Task: estimate the RPBE ΔSCF on r2SCAN+rVV10 geometries result for a surface Cu atom (bonded to 9 Cu, and to Sb of the adsorbate; level with the adsorbate-free surface's top heavy atom) beside intact adsorbed SbCl3 on bare Cu(111) surface (coverage 1.14 per nm²) (remark: its lab check passed, but had no case like this; at best metastable, as a reacted form is lower).
Answer: binding energy E_b of the copper 2p3/2 level with respect to the Fermi energy after calibration to one experimental line 933.10 eV and E_B(Cu 2p3/2) − E_B(substrate Cu 2p3/2) 0.29 eV

Q: What does RPBE on r2SCAN geometries give for interstitial platinum (Pt_i) diffusion in tetragonal MoSi2 (molybdenum disilicide) in I4/mmm, #139 (remark: not checked against measurements; may not be converged with the cell's size)?
A: The highest saddle-point energy along the Pt diffusion path relative to bulk Pt is 6.75 eV.

Q: What does LDA + Kubo-Greenwood on PBEsol geometries give for chlorine atoms randomly occupying nitrogen lattice sites in tetragonal Mo2N (dimolybdenum nitride) in I41/amd, #141 (6.2 per 100 lattice sites, or 19% of the N sites, atoms at rest, averaged over directions) (remark: not checked against measurements; the perfect host distorts too; even the perfect host changes shape in PBEsol, so it may not keep this structure; a cell changed shape, which a film might not allow; not fully relaxed)?
A: The ρ_res is 114 μΩ cm and the residual resistivity per unit defect concentration is 18 μΩ cm per % of sites.

Task: estimate the PBEsol result for a cluster of 2 Sn atoms on the clean Ta termination of θ-TaN(0001) (lowest form found, unreacted with the surface) (remark: the same calculation in r2SCAN+rVV10 missed its lab check).
Answer: energy gain per atom on clustering of isolated adatoms (positive if clustering is favorable) 0.19 eV and energy required to detach a single atom from the cluster onto the bare surface as an isolated adatom 0.38 eV

Q: What does optB88-vdW//r2SCAN+rVV10 give for the reaction Mo(C6H6)2 → Mo(C6H6)* + C6H6 on Si(100)-2×1:H, with a single H on every dimer atom (1.18 nm² cell) (remark: r2SCAN+rVV10 missed its lab check on barriers; a lower path may exist; other bonds change too; the saddle covers only part of the step)?
A: The activation barrier from the adsorbed state is 1.57 eV.

Task: estimate the rev-vdW-DF2 on r2SCAN+rVV10 geometries result for one H2 molecule in amorphous Si3N4 (remark: not checked against measurements; a learned potential made the glass; for the intact gas, which may also react with the glass).
Answer: incorporation energy at the lowest-energy site (relative to the isolated gas species, negative if bound, median of 5 supercells) 0.08 eV

Task: estimate the PBE0-D3(BJ) result for gaseous BF3(NMe3).
Answer: dipole moment 6.04 D, HOMO level -9.48 eV, calculated HOMO–LUMO gap 9.02 eV, vibrational zero-point energy 361.0 kJ/mol, S° at T = 298 K 366 J/(mol K) and ω of the strongest IR band (harmonic) 1216 cm^-1

Q: What does LC-ωPBE-D3(BJ)/SMD//B3LYP-D4 give for In–P bond cleavage in InCl2(H2O)-PH2 (a cluster model of InP) by HCl in aqueous solution (3 further explicit waters, etchant at 1 mol/L, its parts already together, a path on which the metal first binds the new group) (remark: this method missed its lab check; the change with temperature is unreliable; the metal has fewer neighbors than in many solids, so may react far more easily than its film; the metal may hold too few waters; ωB97M-V's barriers on metals are below measured ones)?
A: The log10 of the Eyring rate constant per bond (s⁻¹) at 80 °C and 1 M preassociated etchant is 7.5.

Q: What does LAK on r2SCAN geometries give for an O atom (bonded to 4 In; 2.99 Å from the defect) at interstitial H (charge +1; as a hydroxyl; nearest metals In at 2.6 Å, In at 2.6 Å, In at 2.9 Å, In at 3.0 Å and In at 3.2 Å) in am-In2O3 (remark: such values missed their lab check; a learned potential made the glass)?
A: The C_Q (e²qQ/h) of ¹⁷O is 2.33 MHz.

Q: What does binary-encounter-Bethe (BEB) theory on Hartree-Fock orbitals with an ωB97M-V threshold give for gaseous PhCN (name: benzonitrile) (remark: not checked against measurements)?
A: The electron energy at the peak of the ionisation cross section is 78 eV.

Task: estimate the CCSD(T)//ωB97X-D3(BJ) result for the gas-phase DEA reaction RuF3Cl + e⁻ → RuF3 + Cl⁻ (remark: not checked against measurements; some of this molecule's thresholds have a large triples correction; a ground state's spin is unsure).
Answer: reaction threshold energy from thermochemistry at 0 K -1.12 eV

Task: estimate the r2SCAN-D4//PBE0-D3(BJ) result for the gas-phase reaction Bi(NEtMe)3 → BiH(NEtMe)2 + MeN=CHMe (remark: not checked against measurements).
Answer: ΔH‡ (298 K), one step 166.2 kJ/mol

Task: estimate the CCSD(T)//PBE0-D3(BJ) result for the gas-phase reaction TaCl5 + NH3 → TaCl4(NH2) + HCl (remark: not checked against measurements).
Answer: reaction enthalpy at 298 K 11.2 kJ/mol

Q: What does RPBE//r2SCAN+rVV10 give for the etch reaction NiCl2(s) + en(g) → NiCl2(en)(g) (en = ethylenediamine) of NiCl2 (bulk) in R-3m (remark: only r2SCAN+rVV10 has a lab check's verdict)?
A: The overall reaction energy per atom removed is -0.54 eV.

Q: What does r2SCAN give for non-crystalline In-Ga-Sn oxide with In, Ga and Sn in a 1:1:1 molar ratio (remark: a learned potential made the glass; not checked against measurements)?
A: The share of linked metal-oxygen polyhedra that share a corner is 77 %, the share of linked metal-oxygen polyhedra that share an edge is 23 % and the share of linked metal-oxygen polyhedra that share a face is 0 %.

Q: What does DD-PBE0 on HSE06 geometries give for Zn on Si's site in 4H-SiC in P63mc (4H polytype, charge +1, spin 3/2, on the hexagonal site of Si, about C3v symmetry) (remark: such values missed their lab check; not corrected for spin contamination; values under 150 MHz may be the supercell's)?
A: The ZFS parameter D (spin-spin only) is 84 MHz and the magnitude of the spin-spin contribution to the fine-structure parameter E is 0.00 MHz.

Task: estimate the r2SCAN result for a near-interface H interstitial at Al2O3 on GaN(0001) (3.7 Å into the amorphous Al2O3 from interface 1, the Ga face, (0001), of GaN against Al2O3, bonded to 1 O at charge +1, bonded to 2 Al at charge -1) (remark: one site in one model; one charge is only metastable; its depth differs with its charge; the same calculation in HSE06 missed its lab check).
Answer: +1/0 CTL relative to the GaN VBM 3.85 eV

Task: estimate the r2SCAN+rVV10 result for monoclinic (P21/c) Hf0.5Zr0.5O2 with C on 12.5% of the cation sites (stress-free, one quasi-random Hf14Zr14C4O64 cell).
Answer: mean C charge state from Bader partitioning, positive for electron loss 2.39 e, mean Hf charge state from Bader partitioning, positive for electron loss 2.71 e, mean Zr charge state from Bader partitioning, positive for electron loss 2.67 e and mean O charge state from Bader partitioning, positive for electron loss -1.33 e

Task: estimate the r2SCAN-D4//ωB97X-D3(BJ) result for the removal of one hydrogen atom from an isolated C2H5F molecule to leave CH3CHF (parent molecule: fluoroethane) (remark: not checked against measurements).
Answer: BDE at 0 K 3.94 eV

Task: estimate the ωB97X-D3(BJ) (ωB97X-V for some structures) result for the product adduct in the gas-phase ligand-exchange reaction of MoF5 with Al(CH3)2Cl to give MoClF4 and Al(CH3)2F (doublet).
Answer: entropy relative to the separated reactants at 298 K and 1 bar -194.7 J/(mol K)

Q: What does r2SCAN give for normal Al-O bond near the interface of a-Al2O3 on a-InGa3Zn2O8 (0.1 Å into the amorphous InGa3Zn2O8 from interface 1, total charge 0, reaction: among the atoms of Al-O + H2, a step that breaks In-O and H-H and forms In-H, Zn-O and O-H) (remark: one path at one site in one model; a more direct path may be much lower; not checked against measurements)?
A: The activation barrier in the forward direction is 0.95 eV and the energy of the transition state relative to the final state is 0.03 eV.

Task: estimate the r2SCAN result for an In atom (with a share of the trapped electrons; neighbours O at 2.11, 2.22, 2.22, 2.37 and 2.39 Å; nearest metal Ga at 2.77 Å; 1.86 Å from the defect) at an O vacancy holding one H (charge -1; as H on metal; the missing O was bonded to 1 In and 2 Ga; nearest metals Ga at 1.4 Å, In at 1.9 Å, Ga at 2.1 Å, In at 3.4 Å and Ga at 3.5 Å) in amorphous multicomponent oxide with In, Ga and Zn cations in a mole ratio of 1:4:1 (remark: such values missed their lab check, which had only other elements; a learned potential made the glass; metals trap two of the electrons, and in HSE06 such forms are almost never as stable as charge +1).
Answer: nuclear quadrupole interaction constant C_Q(¹¹⁵In) -263 MHz and electric field gradient asymmetry parameter 0.75

Task: estimate the r2SCAN on HSE06 geometries result for Au on Si's site in α-quartz SiO2 in P3221 (charge +1, spin 1, about C1 symmetry, nucleus: O with 2 Si at 1.59 to 1.63 Å, 4.06 Å from the atom with the most spin).
Answer: ¹⁷O nuclear quadrupole coupling e²Qq/h -4.39 MHz and atomic spin population (Voronoi partitioning) 0.066 electrons

Task: estimate the r2SCAN + harmonic transition-state theory result for H migration by the interstitial mechanism in RhSi in Pnma (no tunneling, in the slowest direction, nearly isotropic) (remark: not checked against measurements).
Answer: log₁₀ D (D in m²/s) at 100 °C -12.4, log₁₀ D (D in m²/s) at 400 °C -9.6, log₁₀ D (D in m²/s) at 800 °C -8.4, apparent activation energy of the diffusion coefficient at 400 °C 0.45 eV and log10 of the diffusion pre-exponential factor D_0 (m²/s) at 400 °C -6.3

Q: What does ωB97M-V//ωB97X-D3(BJ) give for the gas-phase dissociation SeH(SMe)⁻ → Se(SMe)⁻ + H (remark: not checked against measurements)?
A: The energy of dissociation at 0 K is 1.58 eV.

Task: estimate the r2SCAN+rVV10 result for polar orthorhombic (Pca21) ZrO2 with Mo on 12.5% of the cation sites and compensating vacancies on 6.25% of the cation sites (stress-free, one quasi-random Zr26Mo4O64 cell, uniform polarization reversal with the polar and spacer layers swapping roles).
Answer: mean anion displacement between the two polarization states, relative to the cations 0.455 angstrom and average dynamical charge per anion along the switching path -1.89 e

Task: estimate the harmonic transition-state theory on rev-vdW-DF2 result for the reaction Ti(N(CH3)2)2N* → Ti(N(CH3)2)2* + N* on N/Ti-terminated TiN(100) (remark: this method missed its lab check on barriers; the program warned about an electronic state).
Answer: log10 of the rate constant of the forward reaction in s⁻¹ at 200 °C -19.4, log10 of the rate constant of the forward reaction in s⁻¹ at 300 °C -13.7, log10 of the rate constant of the forward reaction in s⁻¹ at 400 °C -9.7 and log10(k_rev/s⁻¹) at 300 °C, per site at unit coverages 10.8

Task: estimate the HSE06 result for Cl on As's site in In3AlAs4 in P-43m (an ordered alloy) (remark: a further charge may be stable).
Answer: most positive stable charge state 2 e and lowest thermodynamically stable charge state 0.00 e

Task: estimate the r2SCAN-D4//ωB97X-D3(BJ) result for the Hf(NH3)⁺ + F + 2e⁻ channel in electron ionization of gaseous HfF(NH3) (remark: not checked against measurements).
Answer: reaction threshold energy from thermochemistry at 0 K 12.45 eV

Task: estimate the PBEsol + Boltzmann transport with a constant mean free path result for cubic Laves phase Al2Lu in Fd-3m, #227 (r2SCAN structure) (remark: not checked against measurements).
Answer: transverse ordinary magnetoresistance Δρ/ρ_0 (three-axis mean, B × mean free path = 100 T·nm) 1.4 %, transverse ordinary magnetoresistance Δρ/ρ_0 (three-axis mean, B × mean free path = 1000 T·nm) 41 %, longitudinal Lorentz-force magnetoresistance Δρ/ρ_0 (three-axis mean, B × mean free path = 100 T nm) 0.99 % and longitudinal Lorentz-force magnetoresistance Δρ/ρ_0 (three-axis mean, B × mean free path = 1000 T nm) 24 %

Q: What does HSE06 on r2SCAN geometries give for the full screw dislocation in cubic InP (indium phosphide) in F-43m, #216 (Burgers vector 1/2⟨110⟩, line along ⟨110⟩, core structure: glide set, reconstructed with a double period, dipole array with cores 20 Å apart) (remark: this method missed its lab check)?
A: The HOMO position above bulk E_v, bulk bandgap 1.36 eV is 0.14 eV and the energy of the lowest empty state with respect to the top of the bulk valence band, at a bulk energy gap of 1.36 eV is 1.25 eV.

Q: What does PBEsol (partly with r2SCAN force constants) + T-matrix and Boltzmann transport give for aluminum-site tantalum in alpha-alumina (charge +2, no free-carrier scattering, 1e20 defects/cm³) (remark: the same calculation in r2SCAN missed its lab check on dopants that give free carriers)?
A: The average phonon-defect relaxation rate 1/τ at 2 THz, mass mismatch only is 4.8 ns⁻¹, the average phonon-defect relaxation rate 1/τ at 3 THz, mass mismatch only is 83 ns⁻¹, the average phonon-defect relaxation rate 1/τ at 4 THz, mass mismatch only is 510 ns⁻¹, the average phonon-defect relaxation rate 1/τ at 6 THz, mass mismatch only is 77 ns⁻¹, the average phonon-defect relaxation rate 1/τ at 8 THz, mass mismatch only is 67 ns⁻¹ and the average phonon-defect relaxation rate 1/τ at 12 THz, mass mismatch only is 39 ns⁻¹.